Computed values

Compound  Symmetry  System  Theory  Remark  Result
Hf₂ZrTiO₈  No. 8  neutral Ti on the Hf site (TiHf) (site 2 of 2), simulation box of 36 atoms  DFT-PBEsol  -  theoretical widest gap near the Fermi level 2.835 eV; theoretical gap between filled and empty levels 2.835 eV
InGa₂AlSb₄  No. 25  neutral Ga on the Sb site (GaSb) (next to 2 Al and 2 Ga), 32-atom supercell at -1.6% (001) epitaxial strain ({001} in tetragonal indexing), pure-element chemical potentials  PBE+rVV10L  doubtful: it includes the strain energy of another functional's geometry  formation energy 1.20 eV
(0001) Cu₂ZrP₂ surface  No. 164  12.2 Å slab  DFT (LDA)  -  work function 4.87 eV
NiO  -  thin (001)-oriented layer, ca. 10 Å thick, outermost nickel exchanged for copper  DFT (LDA)  doubtful  work function 4.77 eV
(001) scheelite-type ZrSiO₄ surface  -  5.3 Å slab  DFT-PBE  -  mean distance to the nearest neighbour 1.742 Å; distance between the film's outermost nuclei 4.328 Å; shortest distance between two atoms 1.670 Å
YMn₆Sn₆  No. 191  -  DFT-PBE  -  volume 17.8 Å³/atom
Zr2AlN  P63/mmc  -  revPBE  -  density of states within about 0.4 eV of the Fermi level 0.378 states/eV per atom
ordered Hf₀.₅Ti₀.₅Si  -  thin (100)-oriented layer, ≈7-Å-thick layer, indices in the ordered crystal's lattice basis  DFT-PBEsol  -  lattice constant a 5.098 Å; lattice constant b 6.641 Å; mean distance to the nearest neighbour 2.479 Å; height between the outermost atoms 5.709 Å
(112̄0) ordered Cd₀.₅Zn₀.₅O surface  No. 156  5.1 Å slab  HSE03  -  theoretical smallest direct gap 2.286 eV
Pd₂Si  No. 139  neutral Pd monovacancy (VPd), biaxially strained by +1.5% in the (001) plane, cell of 24 atoms  DFT (LDA)  -  density of states within about 0.4 eV of the Fermi level 0.432 states/eV per atom
(110) TiTaRu₂ surface  No. 123  6.5 Å slab  DFT-PBE  -  work function 4.66 eV
FeSiO3  C2/c  (001) surface, 5.0 Å film  DFT-PBE  -  ionization energy 5.18 eV
HfSeS  No. 156  freestanding sheet, 4L  HSE06@PBE  doubtful  ionization energy 6.06 eV
rhombohedral Bi  No. 166  -  DFT-PBEsol  doubtful  density of states within about 0.2 eV of the Fermi level 0.045 states/eV per atom
TaMoSe₄  No. 187  substitutional Bi on the Se site (BiSe) (next to 3 Ta), 1/16 substitution  r2SCAN+D3(BJ)  -  substitution energy 2.10 eV
ordered Mg₀.₅Zn₀.₅O  No. 156  neutral O monovacancy (VO) (next to 4 Zn), 32-atom host supercell, chemical potentials taken from the elemental phases  DFT-PBE  doubtful: it includes the strain energy of another functional's geometry  formation energy 3.43 eV
(100) Co₂HfSi₂ surface  No. 139  5.5 Å slab  DFT-PBE  doubtful: it includes the strain energy of another functional's geometry  surface energy 2.59 J/m2
shandite-type Co₃Sn₂S₂  -  neutral Co on the Sn site (CoSn) (6-fold site), 28-atom host supercell, chemical potentials taken from the elemental phases  DFT-PBE  doubtful: it includes the strain energy of another functional's geometry  formation energy 1.99 eV
Si₈Ge₇C  No. 216  -  MACE-MPA-0 (machine-learned potential)  -  formation energy 0.14 eV/atom
Sn₂ZrPtS₈  -  freestanding sheet  DFT-PBEsol  -  formation energy -0.65 eV/atom
CsCNO  No. 62  -  DFT-PBEsol  -  lattice constant a 7.789 Å; lattice constant b 6.436 Å; lattice constant c 7.487 Å; density 3.096 g/cm³; mean distance to the nearest neighbour 1.678 Å; shortest distance between two atoms 1.201 Å
γ-Ge₃N₄  No. 227  neutral Ge monovacancy (VGe) (4-fold site), N-rich limit, 28-atom supercell  PET-OMat-S (machine-learned potential)  -  formation energy 7.64 eV
(100) RuPtO₄ surface  No. 65  9.7 Å slab  DFT-PBE  -  net magnetic moment 0.05 μB/atom
TaWMo  Fmm2  (100) surface, 6.4 Å film  DFT-r2SCAN  -  density of states within about 0.2 eV of the Fermi level 1.222 states/eV per atom